Calculated properties

Formula & Symmetry & Case & Method & Remark & E_form [eV] \\
\hline
YHSe2 & - & neutral yttrium monovacancy in a sheet, 32-atom supercell, referenced to the pure elements & HSE06 & - & 8.36 \\
AgS2 & P2/c & neutral silver monovacancy (site 1 of 2), 24-site supercell, μ_Ag at the Ag-rich limit & LDA & doubtful: it includes the strain energy of another functional's geometry & 1.58 \\